freestanding rutile-type GeO$_2$ (P42/mnm) nanosheet with (101) faces and a thickness of 6 cation layers, 2×1 cell, with 5 HF taken up on each face per 46 Å² cell; r2SCAN+rVV10 (remark: not checked against measurements; some molecules are loosely bound and turn easily; sensitive to the arrangement of H); mean bond length of OH bound to 2 cations (at the face with the lower vacuum level) 1.88 Å; mean Bader charge of OH bound to 2 cations (at the face with the lower vacuum level) -0.61 e; mean Bader charge of H2O bound to no cations (at the face with the lower vacuum level) 0.08 e
6-cation-layer CeO$_2$(100) slab (fluorite, Fm-3m) in vacuum, with 1 HF taken up on each face per 29 Å² cell; r2SCAN+rVV10 (remark: not checked against measurements); mean bond length of OH bound to 2 cations (at the surface) 2.34 Å; mean Bader charge of OH bound to 2 cations (at the surface) -0.61 e